Computed values

gas-phase reaction Hf(NMe2)3(StBu) → Hf(NMe2)3(SH) + Me2C=CH2 by transition-state theory on r2SCAN-D4//PBE0-D3(BJ) (remark: not checked against measurements) → log10(k∞/s⁻¹) at 200 °C -6.6, log10(k∞/s⁻¹) at 300 °C -2.9, log10(k∞/s⁻¹) at 400 °C -0.4
hafnium silicate [I4_1/amd], yttrium substituting for hafnium by DD-RSH-CAM (remark: a lower state may be missing; a charge may not be stable; the carriers may be the host's own; this method missed its lab check) → (0/+) charge transition level above the VBM 1.34 eV, donor ionization energy (0/+) 7.52 eV